Crystal; Symmetry; Theory; Remark; Highest zone-center phonon [cm⁻¹]
hexagonal LuK3Si2O7; P63/mmc; r2SCAN; "has imaginary modes; without LO-TO splitting"; 1102
KTe3O6F; R-3; r2SCAN; without LO-TO splitting; 734